DFT results

rhombohedral Fe4Hf3Sc (#166) was studied in DFT-r2SCAN, where its mean Sc Bader volume equals 10.0 Å3, its mean Hf Bader volume equals 13.7 Å3 and its mean Fe Bader volume equals 17.4 Å3.

tetragonal TlGdP2O8 (#119) was studied in DFT-r2SCAN, where its mean Tl Bader volume equals 14.2 Å3, its mean Gd Bader volume equals 13.5 Å3, its mean P Bader volume equals 2.8 Å3 and its mean O Bader volume equals 14.2 Å3.

Within r2SCAN+rVV10, In2GaSnSe6 (C2/c) is found to have a mean In Bader volume of 19.4 Å3, a mean Ga Bader volume of 15.0 Å3, a mean Sn Bader volume of 22.5 Å3 and a mean Se Bader volume of 32.7 Å3.

Within DFT-r2SCAN, ScRh5In4 (P4/mmm) is found to have a mean Sc Bader volume of 9.8 Å3, a mean Rh Bader volume of 18.9 Å3 and a mean In Bader volume of 15.1 Å3.

Y2NiTiO6 (R3) was studied in r2SCAN+U, where its mean Y Bader volume equals 12.6 Å3, its mean Ni Bader volume equals 8.8 Å3, its mean Ti Bader volume equals 6.7 Å3 and its mean O Bader volume equals 12.6 Å3.

tetragonal PuSF (#129) was studied in DFT-r2SCAN, where its mean Pu Bader volume equals 18.1 Å3, its mean S Bader volume equals 23.5 Å3 and its mean F Bader volume equals 11.3 Å3.

Within DFT-r2SCAN, tetragonal FeAgCa2O3Se (#129) is found to have a mean Ag Bader volume of 17.7 Å3, a mean Ca Bader volume of 12.4 Å3, a mean Fe Bader volume of 8.0 Å3, a mean O Bader volume of 14.1 Å3 and a mean Se Bader volume of 27.7 Å3.

Within DFT-r2SCAN, orthorhombic TiHf3 (#25) is found to have a mean Hf Bader volume of 23.0 Å3 and a mean Ti Bader volume of 15.6 Å3.

monoclinic Ag4OF3 (#12) was studied in DFT-r2SCAN, where its mean Ag Bader volume equals 16.5 Å3, its mean O Bader volume equals 11.6 Å3 and its mean F Bader volume equals 11.4 Å3.

Sr2Rh2Ga (C2/c) was studied in DFT-r2SCAN, where its mean Sr Bader volume equals 19.7 Å3, its mean Rh Bader volume equals 27.4 Å3 and its mean Ga Bader volume equals 20.7 Å3.

Within DFT-r2SCAN, orthorhombic SnHf2La (#63) is found to have a mean La Bader volume of 27.1 Å3, a mean Hf Bader volume of 21.2 Å3 and a mean Sn Bader volume of 38.8 Å3.

orthorhombic Al3Ni4Sc2 (#64) was studied in DFT-r2SCAN, where its mean Sc Bader volume equals 11.1 Å3, its mean Ni Bader volume equals 20.5 Å3 and its mean Al Bader volume equals 8.3 Å3.

Within r2SCAN+rVV10, orthorhombic Ag3Pr2CsTe5 (#63) is found to have a mean Cs Bader volume of 37.0 Å3, a mean Ag Bader volume of 23.3 Å3, a mean Pr Bader volume of 21.8 Å3 and a mean Te Bader volume of 40.8 Å3.

Ba2TaN3 (Cmcm) was studied in DFT-r2SCAN, where its mean Ba Bader volume equals 27.2 Å3, its mean Ta Bader volume equals 12.7 Å3 and its mean N Bader volume equals 19.8 Å3.

Within DFT-r2SCAN, tetragonal Ga5PtNp (#123) is found to have a mean Np Bader volume of 20.3 Å3, a mean Pt Bader volume of 22.9 Å3 and a mean Ga Bader volume of 17.2 Å3.

monoclinic Nb2ZnSe4 (#12) was studied in DFT-r2SCAN, where its mean Zn Bader volume equals 12.1 Å3, its mean Nb Bader volume equals 14.3 Å3 and its mean Se Bader volume equals 25.2 Å3.

Within r2SCAN+rVV10, Hf2SeS3 (P-3m1) is found to have a mean Hf Bader volume of 12.3 Å3, a mean Se Bader volume of 30.9 Å3 and a mean S Bader volume of 27.9 Å3.

Within DFT-r2SCAN, monoclinic NbSc (#11) is found to have a mean Sc Bader volume of 13.1 Å3 and a mean Nb Bader volume of 28.2 Å3.

rhombohedral Nb6TaGe (#166) was studied in DFT-r2SCAN, where its mean Ta Bader volume equals 18.7 Å3, its mean Nb Bader volume equals 17.1 Å3 and its mean Ge Bader volume equals 19.5 Å3.

Within r2SCAN+rVV10, monoclinic Ti2HfTe4 (#12) is found to have a mean Hf Bader volume of 15.6 Å3, a mean Ti Bader volume of 12.1 Å3 and a mean Te Bader volume of 34.6 Å3.

Within DFT-r2SCAN, tetragonal PdCr2V3 (#123) is found to have a mean V Bader volume of 11.3 Å3, a mean Cr Bader volume of 13.8 Å3 and a mean Pd Bader volume of 18.7 Å3.

orthorhombic PdYCeSe3 (#63) was studied in DFT-r2SCAN, where its mean Ce Bader volume equals 21.0 Å3, its mean Y Bader volume equals 14.9 Å3, its mean Pd Bader volume equals 20.5 Å3 and its mean Se Bader volume equals 28.0 Å3.

Within r2SCAN+rVV10, Ba2MnSe4 (Pnma) is found to have a mean Ba Bader volume of 27.3 Å3, a mean Mn Bader volume of 12.4 Å3 and a mean Se Bader volume of 33.7 Å3.

NiV2S5 (Cmcm) was studied in r2SCAN+rVV10, where its mean Ni Bader volume equals 10.6 Å3, its mean V Bader volume equals 8.4 Å3 and its mean S Bader volume equals 22.5 Å3.

Within r2SCAN+rVV10, orthorhombic ScYBa2S5 (#36) is found to have a mean Ba Bader volume of 25.9 Å3, a mean Y Bader volume of 14.8 Å3, a mean Sc Bader volume of 10.9 Å3 and a mean S Bader volume of 31.3 Å3.

rhombohedral BiCa2S (#166) was studied in r2SCAN+rVV10, where its mean Ca Bader volume equals 14.3 Å3, its mean Bi Bader volume equals 47.3 Å3 and its mean S Bader volume equals 33.8 Å3.

Within r2SCAN+rVV10, triclinic C8H8N2O (#2) is found to have a mean C Bader volume of 8.9 Å3, a mean H Bader volume of 5.6 Å3, a mean O Bader volume of 17.4 Å3 and a mean N Bader volume of 17.0 Å3.

hexagonal Ir3NdB2 (#191) was studied in DFT-r2SCAN, where its mean Nd Bader volume equals 16.5 Å3, its mean Ir Bader volume equals 17.2 Å3 and its mean B Bader volume equals 7.1 Å3.

tetragonal GaPtRuTi (#119) was studied in DFT-r2SCAN, where its mean Ti Bader volume equals 8.9 Å3, its mean Ru Bader volume equals 17.2 Å3, its mean Pt Bader volume equals 19.8 Å3 and its mean Ga Bader volume equals 11.7 Å3.

Within DFT-r2SCAN, tetragonal AgPd5Ni4 (#123) is found to have a mean Ni Bader volume of 10.8 Å3, a mean Pd Bader volume of 15.3 Å3 and a mean Ag Bader volume of 15.4 Å3.

monoclinic Ir2La6SeS3 (#12) was studied in r2SCAN+rVV10, where its mean La Bader volume equals 22.2 Å3, its mean Ir Bader volume equals 32.6 Å3, its mean Se Bader volume equals 31.7 Å3 and its mean S Bader volume equals 29.6 Å3.

orthorhombic In3Y2La3 (#71) was studied in DFT-r2SCAN, where its mean La Bader volume equals 27.6 Å3, its mean Y Bader volume equals 26.8 Å3 and its mean In Bader volume equals 38.2 Å3.